{"formula": "one Ca atom on free-standing monolayer 1H-MoS2 with O in place of one S of the upper face", "case": "where it lands from below", "xc": "r2SCAN+rVV10", "net Bader charge of Ca [e]": 1.52, "nearest-neighbor Ca–S distance [Å]": 2.62, "nearest-neighbor Ca–Mo distance [Å]": 3.34}
{"formula": "cubic CaF2", "sg": "No. 225", "case": "fluorite structure", "xc": "r²SCAN", "Bader charge of Ca (on the site beside 8 F) [e]": 1.69, "Bader charge of F (on the site beside 4 Ca and 6 F) [e]": -0.85}